Relaxed structures from a DFT study of the aqueous cleavage of the Al-F bond of AlF2(H2O)3-F by HF; 3 further explicit waters

They can include metastable forms and fragments. Learned potentials proposed many of the starting structures.

The products' complex (1 Al, 4 F, 13 H and 6 O atoms, singlet), relaxed in B3LYP-D4 in a continuum of water:
24
pbc="F F F"
O 0.362 -2.458 0.089
Al -0.403 -0.841 0.927
O -0.681 2.977 0.388
O -2.167 -1.821 1
F -0.145 -1.522 2.523
F 1.174 -0.007 0.84
F 1.883 -1.951 -2.047
F -0.963 -0.322 -0.68
O 1.636 1.992 -0.78
O 0.788 0.096 -2.552
O -1.273 0.745 1.675
H 0.83 -3.053 0.697
H 0.957 -2.325 -0.692
H -1.336 3.194 -0.293
H 0.146 2.758 -0.104
H -2.53 -1.994 1.883
H -2.895 -1.47 0.462
H 1.442 -1.015 -2.309
H 1.592 1.256 -0.116
H 1.272 0.846 -2.126
H 0.009 -0.021 -1.945
H 2.496 2.421 -0.658
H -1.08 1.613 1.199
H -1.113 0.902 2.619
